First-principles data

ZnAlSbTe (R3m) was studied in a fit to the RPA's screening (on r2SCAN's bands), where its inverse screening radius equals 1.15 Å⁻¹.

Within r2SCAN+rVV10, silver(II) hexafluoroantimonate (AgSb2F12) (P-1, #2) (remark: the magnetic order is undecided) is found to have a largest local moment of 0.62 Bohr magnetons, a Js of 0.06 T and a lowest energy among non-FM spin configurations, referenced to FM of -3 meV per magnetic atom.

TiTaAlC (P-3m1, #164) was studied in DFT-r2SCAN, where its G equals 128 GPa and its Young's modulus equals 309 GPa.

Within r2SCAN+DMFT at 600 K with a fixed double counting, Fe7Co (Im-3m, #229) is found to have a magnetic-ion contribution to the states at the poorer edge of the DMFT gap (0 if there is no gap or a wide band sets it) of 0.00 % and a mean long-time local moment on iron in dynamical mean-field theory of 1.82 Bohr magnetons.